{"compound": "Ca2ScSbO6", "space_group": "P21/m, #11", "method": "r²SCAN + SOC", "valence-band spin-splitting energy [meV]": 0.00, "valence-band linear Rashba/Dresselhaus spin-splitting coefficient [eV Å]": 0.00, "spin splitting of the conduction band [meV]": 0.00, "coefficient α of the linear-in-k spin splitting in the conduction band [eV Å]": 0.00}